Calculated properties

## AsBGaSb in Pmm2
DFT (LDA) results
density of electronic states g(E) within roughly 0.2 eV on either side of the Fermi level: 0.048 states/eV per atom